Computed values

DFT (r2SCAN) predicts that Cu3Ag2Ga8 (P2/m) has a reflectance (450 nm) of 75 %, a reflectance (550 nm) of 75 %, a reflectance (633 nm) of 76 % and a reflectance (650 nm) of 76 %.